Calculated properties

DFT (PBEsol) predicts that Ba₄HfSnPb₂O₁₂ (I4/mmm, tetragonal) (remark: doubtful: the cell and its end members may not have kept one structure) has an energy of mixing from Ba2HfPbO6 and Ba2SnPbO6 in the P4/mmm structure of -8.026 meV/atom.